Calculated properties

rev-vdW-DF2 run on reaction Hf(N(CH3)2)3(Cp)* → Hf(CH3NCH2)(N(CH3)2)2(Cp)* + H* on Si-terminated HfSi(210) (axes b < c < a) (remark: this method missed its lab check; DFT didn't follow the whole path) finished: activation barrier from the adsorbed reactant = 0.81 eV, energy of the transition state relative to the gas-phase reactant = -0.80 eV
r2SCAN+rVV10//rev-vdW-DF2 run on the reaction CH2* → CH* + H* on Al/Ru-terminated RuAl(110) (remark: the same calculation in rev-vdW-DF2 missed its lab check; the slab's lower magnetic state isn't used) finished: activation barrier from the adsorbed reactant = 0.18 eV
r2SCAN+rVV10//rev-vdW-DF2 run on elementary step SiH₃Cl* → SiH₂Cl* + H* on the Si termination of CoSi₂(111) at 5.4 nm⁻² Co precoverage, 1.12 nm² cell (remark: the same calculation in rev-vdW-DF2 missed its lab check on clean surfaces' barriers; may include the slab's own magnetism; an adsorbed state may be short-lived; it may split as it lands; DFT didn't follow the whole path) finished: activation barrier from the adsorbed reactant = 0.01 eV
RPBE//rev-vdW-DF2 run on HI* dissociation into H* and I* on (CH₃)₃CN-covered Mo(110) ((CH₃)₃CN coverage 2.9 nm⁻²), 1.75 nm² cell (remark: the saddle is mainly another motion than the bond's breaking; the reactant is unbound in this method, so this means little) finished: activation barrier from the adsorbed reactant = 0.07 eV
rev-vdW-DF2 run on NiSi(010) surface step CH₃C(CH₃)NCH(ad) → CH₃C(CH₂)NCH(ad) + H(ad) (Ni/Si-terminated, cell edges b < a < c) (remark: this method missed its lab check) finished: activation barrier from the adsorbed reactant = 0.86 eV
RPBE//rev-vdW-DF2 run on SiI₃CH₃* → CH₃* + SiI₃* on the Si/Ti-terminated C54-TiSi₂(131) surface, indexed with a < b < c (remark: an adsorbate has partly split; it probably has a faster way to split; only an estimate, as no saddle converged) finished: activation barrier from the adsorbed reactant = 0.65 eV
optB88-vdW//rev-vdW-DF2 run on CH₃CH* → CH₂CH* + H* on Hf/N-terminated HfN(100) (remark: the same calculation in rev-vdW-DF2 missed its lab check) finished: activation barrier from the adsorbed reactant = 0.56 eV
RPBE//rev-vdW-DF2 run on reaction Ir(MeCp)(cod)* → Ir(cyclo[CCH2CH2CHCHCH2CH2CH])(MeCp)* + H* on Ir(211), cod: 1,5-cyclooctadiene (remark: an adsorbate's ring lies on the surface, and has nearly left its metal) finished: activation barrier from the adsorbed reactant = 0.38 eV
rev-vdW-DF2 run on reaction Al(N(CH3)2)3* → Al(N(CH3)2)2* + N(CH3)2* on Al-terminated θ-CuAl2(001) precovered with 3.8 N(CH3)2 per nm², 1.83 nm² cell (remark: this method missed its lab check on clean surfaces' barriers; the surface itself rearranges; the layer rearranges into a higher form than its reference, and a lower one may exist) finished: activation barrier from the adsorbed reactant = 0.85 eV, energy of the transition state relative to the gas-phase reactant = 0.05 eV, energy of the transition state less that on the clean surface, both relative to the gas = 1.87 eV
r2SCAN+rVV10//rev-vdW-DF2 run on formation of NO* and N* from N₂O* on the Rh(111) slab with Cp preadsorbed at a surface density of 1.9 nm⁻², 1.57 nm² cell (remark: the same calculation in rev-vdW-DF2 missed its lab check on clean surfaces' barriers; the slab's lower magnetic state isn't used) finished: activation barrier from the adsorbed reactant = 0.42 eV, reverse activation barrier from the separately adsorbed products = 2.39 eV, energy of the transition state relative to the gas-phase reactant = -0.52 eV
r2SCAN+rVV10//rev-vdW-DF2 run on Al(CH₃)Cl* → AlCl* + CH₃* on the Al/Cu-terminated η2-CuAl(001) surface, indexed with b < c < a (remark: the same calculation in rev-vdW-DF2 missed its lab check) finished: activation barrier from the adsorbed reactant = 0.85 eV
RPBE//rev-vdW-DF2 run on the reaction Si2H6* → 2 SiH3* on Si-terminated IrSi(011) (axes b < a < c) precovered with 2.5 CH2CHCH2 per nm², 1.57 nm² cell (remark: it may split as it lands; the path may rise further; only an estimate, as no saddle converged; the reactant is unbound in this method, so this means little) finished: activation barrier from the adsorbed reactant = 1.09 eV
optB88-vdW//rev-vdW-DF2 run on scission of surface-bound SiH(CH₃)₃ into surface-bound SiH(CH₃)₂ and CH₃ on Ru(0001) predosed with F to 11.8 atoms/nm², 1.02 nm² cell (remark: the same calculation in rev-vdW-DF2 missed its lab check on clean surfaces' barriers; only an estimate, as no saddle converged) finished: activation barrier from the adsorbed reactant = 2.01 eV, energy of the transition state relative to the gas-phase reactant = 0.98 eV
RPBE//rev-vdW-DF2 run on reaction Ni(CH2CHCH2)(Cp)* → Ni(CH2CHCH2)* + (Cp)* on Si-terminated NiSi2(111) precovered with 5.2 CH2CHCH2 per nm², 1.15 nm² cell (remark: the surface itself rearranges; the layer rearranges into a lower form than its reference; counts from the reactant's rearranged layer; the top may be too high, as its layer is in a higher form than the reactant's; the search may have missed a lower arrangement of the layer; a lower path may have been missed; only an estimate, as no saddle converged; the reactant is unbound in this method, so this means little) finished: activation barrier from the adsorbed reactant = 5.09 eV
rev-vdW-DF2 run on reaction TaCp(NH)* → Ta(NH)* + (Cp)* on N-terminated ε-TaN(10-11) (remark: this method missed its lab check; the saddle has no imaginary mode on a rigid slab; a much lower path may exist) finished: activation barrier from the adsorbed reactant = 2.68 eV
RPBE//rev-vdW-DF2 run on loss of N(CH₃)₂ from adsorbed Al(N(CH₃)₂)(C₂H₅), giving Al(C₂H₅)* + N(CH₃)₂* on Al-terminated D023-ZrAl₃(110) finished: activation barrier from the adsorbed reactant = 0.56 eV
r2SCAN+rVV10//rev-vdW-DF2 run on reaction MoH2Cp2* → MoH2(cyclo[CCHCHCHCH])(Cp)* + H* on Si-terminated tetragonal MoSi2(112) precovered with 19.4 Mo per nm², 1.65 nm² cell (remark: the same calculation in rev-vdW-DF2 missed its lab check on clean surfaces' barriers; an adsorbate's ring lies on the surface, and has nearly left its metal; an adsorbed state may be short-lived) finished: activation barrier from the adsorbed reactant = 0.45 eV
RPBE//rev-vdW-DF2 run on the reaction CH3CH2I* → C2H5* + I* on Pt(111) (remark: further bonds break past the saddle) finished: activation barrier from the adsorbed reactant = 0.34 eV, energy of the transition state relative to the gas-phase reactant = 0.19 eV
r2SCAN+rVV10//rev-vdW-DF2 run on dissociation of adsorbed SiH₃Cl into adsorbed SiH₃ and Cl on CH₂CHCH₂-precovered Co/Si-terminated CoSi(100) (3.4 CH₂CHCH₂/nm²), 1.17 nm² cell (remark: the same calculation in rev-vdW-DF2 missed its lab check on clean surfaces' barriers; the layer rearranges into a higher form than its reference, and a lower one may exist; it may split as it lands; the slab's lower magnetic state isn't used) finished: activation barrier from the adsorbed reactant = 0.77 eV
RPBE//rev-vdW-DF2 run on SiH₃SiH₂* dissociation to SiH₃* and SiH₂* on Si-precovered, Si-terminated Mo₃Si(110) (14.8 added atoms/nm²), 1.35 nm² cell (remark: the layer has a lower arrangement that the search missed) finished: activation barrier from the adsorbed reactant = 0.97 eV, energy of the transition state less that on the clean surface, both relative to the gas = 1.76 eV
RPBE//rev-vdW-DF2 run on reaction RuCl₂(CO)₃* → RuCl(CO)₃* + Cl* on Ru/Si-terminated CsCl-type RuSi(110) precovered with 4.1 I per nm², 0.97 nm² cell finished: activation barrier from the adsorbed reactant = 1.00 eV
optB88-vdW//rev-vdW-DF2 run on dissociation of adsorbed CH₂CHCH₂ into adsorbed CH₂CHCH and H on Al(CH₃)-precovered Al/Rh-terminated RhAl(110) (4.0 Al(CH₃)/nm²), 1.01 nm² cell (remark: the same calculation in rev-vdW-DF2 missed its lab check on clean surfaces' barriers) finished: activation barrier from the adsorbed reactant = 1.19 eV, reverse activation barrier from the separately adsorbed products = 0.60 eV, energy of the transition state less that on the clean surface, both relative to the gas = 0.25 eV
optB88-vdW//rev-vdW-DF2 run on splitting of chemisorbed SiHCH₃ into adsorbed SiCH₃ and a hydrogen adatom on Si-terminated Mo₅Si₃(110) (remark: the same calculation in rev-vdW-DF2 missed its lab check) finished: activation barrier from the adsorbed reactant = 0.33 eV
r2SCAN+rVV10//rev-vdW-DF2 run on conversion of adsorbed Mo(NH₃)Br to adsorbed Mo(HBr)(NH₂) on Mo/N-terminated β-Mo₂N(001) (remark: the same calculation in rev-vdW-DF2 missed its lab check; the path's real top is probably higher; only an estimate, as no saddle converged) finished: activation barrier from the adsorbed reactant = 2.74 eV